Calculations on ZnAs$_{2}$F$_{8}$ [C2/c] with r2SCAN+rVV10 yield an E$_{form}$ of -2.29 eV/atom.
Calculations on KMnNpTe3 [P21/m] with r2SCAN+rVV10 yield an E$_{form}$ of -1.13 eV/atom.
With r2SCAN+U, we obtain for RbV(SO$_{4}$)$_{2}$ [R$\bar{3}$] an E$_{form}$ of -1.98 eV/atom.
Calculations on YSc$_{2}$CuAl$_{3}$Ge$_{2}$ [Amm2] with DFT-r2SCAN yield an E$_{form}$ of -0.69 eV/atom.